Calculated properties

With r2SCAN+D4, we obtain for Zn8AlGa (C2/m) a volume of 14.6 Å³/atom.
Calculations on Zn2Cu2SSe3 (Cmmm) with PBEsol yield a formation energy of -0.25 eV/atom.
Calculations on MgVPO6 (Cm) with MVS (remark: doubtful) yield a hole mass (harmonic mean over directions) of 5.655 m_e.
Calculations on Al4Ga2P3As3 (Pm) (-1.5% biaxial strain in the (001) plane, other dimensions held) with r2SCAN yield a mean electron effective mass of 0.33 m_e.
Calculations on NiLaGe (P63/mmc) with PET-OMat-S (machine-learned potential) yield an elastic constant C44 of 29.33 GPa, a Poisson's ratio (Hill average) of 0.368, a longitudinal speed of sound in a polycrystal of 4.040 km/s, a transverse speed of sound in a polycrystal of 1.847 km/s and an elastic Debye temperature of 223.5 K.
With r2SCAN, we obtain for In7N3Sb2As2 (P1) (at 1.5 GPa) (remark: doubtful: a label or description may not fit the structure that was computed) a longest distance from In to its first shell of neighbours of 2.755 Å.
Calculations on Pt2Ni9Ge (I4/mmm) (I4/mmm order with 56% unlike pairs) with r2SCAN+rVV10 yield a density of states within about 0.4 eV of the Fermi level of 0.949 states/eV per atom, a spin polarisation near the Fermi level of -56.74 % and a largest spin moment on one atom of 0.807 μB.
Calculations on InAl2GaAs2Bi2 (Cm) with PBEsol (remark: without LO-TO splitting) yield a highest zone-center phonon frequency of 312 cm-1.
Calculations on Ge3Bi2Te6 (R-3m) (+1.8% shear strain between [1-100] and [0001]) with r2SCAN+rVV10 yield a mean distance to the nearest neighbour of 2.996 Å, a shortest distance from Te to its first shell of neighbours of 2.964 Å and a longest distance from Te to its first shell of neighbours of 3.272 Å.
With vdW-DF3-opt1, we obtain for Ga2TeS (P-3m1) (P-3m1 order with 17% unlike pairs) (remark: doubtful: it includes the strain energy of another functional's geometry) a formation energy of -0.45 eV/atom.
With MACE-MPA-0+D3(BJ) (machine-learned potential), we obtain for Cu2SrO2 (I41/amd) a volume of 14.4 Å³/atom.
Calculations on PuF3 (P63/mmc) (+1.6% uniaxial strain along [11-20]) with PBEsol yield a volume of 12.8 Å³/atom.
With PBEsol, we obtain for TiSn3O8 (Immm) a hole mass (harmonic mean over directions) of 1.537 m_e.
With vdW-DF-C09, we obtain for PtTaNbTe6 (Cm) (+3% biaxial strain in the (001) plane, other dimensions held) a density of states within about 0.2 eV of the Fermi level of 0.285 states/eV per atom.
Calculations on 36H-SiC (+2.25% shear strain between [0001] and [11-20]) with HSE06 (remark: doubtful: the result may have an error that comes from the set-up or the analysis) yield a hole mass (harmonic mean over directions) of 1.087 m_e. Measurements on unstrained SiC (α, P63mc) find a hole mass of 1 m_e (weighted average).
Calculations on CoCaS2O8 (C2/m) (-0.5% uniaxial strain along [100]) with HSE06 yield a volume of 12.5 Å³/atom.
Calculations on Mn2GeSe4 (I-42m) with PBEsol yield a mean electron effective mass of 0.81 m_e.
Calculations on Cu2MnHfS4 (I-42m) with HSE06 yield a net magnetic moment of 0.00 μB/atom.
With rev-vdW-DF2, we obtain for Pd8Si2Bi (C2/m) (remark: doubtful: it includes the strain energy of another functional's geometry) a formation energy of -0.42 eV/atom.
With EAM (force field), we obtain for FeAg8 (I4/mmm) a lowest optical phonon at the zone centre (negative if imaginary) of 88.55 cm⁻¹.
With PET-OMat-S (machine-learned potential), we obtain for ZrTi3B2 (P-1) a formation energy of -0.50 eV/atom.
Calculations on AlRu2Y3 (P4/mmm) with PBEsol yield a bulk modulus of 97 GPa.
Calculations on InPt2Pu2 (P4/mbm) with PBEsol (remark: not the ground state; without LO-TO splitting) yield a highest zone-center phonon frequency of 137 cm-1.
Calculations on HfGaAlMgO6 (R3) with DD-r2SCANH yield a calculated smallest direct gap of 7.740 eV.
With r2SCAN, we obtain for TaSTe (F-43m) a formation energy of -0.77 eV/atom.
With PBEsol, we obtain for Ca2Rh3Pt (R-3m) (at 7.5 GPa) a density of states within about 0.2 eV of the Fermi level of 0.756 states/eV per atom.
Calculations on Y2NiPdSi (Imm2) with r2SCAN yield a density of states within about 0.2 eV of the Fermi level of 0.687 states/eV per atom.
With LDA, we obtain for InNbO4 (P2/c) (+1.5% uniaxial strain along [010]) (remark: doubtful) a hole mass (harmonic mean over directions) of 1.982 m_e.
Calculations on RuB (P-6m2) (at 6 GPa) with SOGGA yield a reflectance at 589 nm of 44.55 %, a refractive index at 589 nm of 3.687, an extinction coefficient at 589 nm of 2.151, a refractive index at 193 nm of 2.387 and an extinction coefficient at 193 nm of 1.975.
With vdW-DF2, we obtain for SnNi2PtSc4 (R-3m) a density of states within about 0.2 eV of the Fermi level of 0.774 states/eV per atom.
With PET-OMat-S (machine-learned potential), we obtain for Nb6Ti2Zr (C2/m) a bulk modulus of 131 GPa.
Calculations on HfGeO4 (Cmmm) with LAK yield a mean electron effective mass of 0.37 m_e.